DFT results

With hybrid DFT (HSE06), we obtain for rhombohedral PtLi8O6 (R-3) a computed widest gap near the Fermi level of 4.117 eV and a computed gap between filled and empty levels of 4.117 eV.
With hybrid DFT (HSE06), we obtain for a neutral O interstitial in cubic PtRhFe4 (F-43m) (24-atom cell) a density of states within about 0.4 eV of the Fermi level of 0.348 states/eV per atom, a spin polarisation near the Fermi level of -41.79 %, a net spin moment of the cell of 52.27 μB and a largest spin moment on one atom of 3.212 μB.
With MACE-MPA-0 (machine-learned potential), we obtain for K3HSe2O8 (C2/m) a highest zone-centre vibration of the computed cell of 1555 cm⁻¹.
Calculations on an ultrathin sheet of orthorhombic InScS3 (Cmc21) (1 layer) with TM yield an electron affinity of 4.4 eV.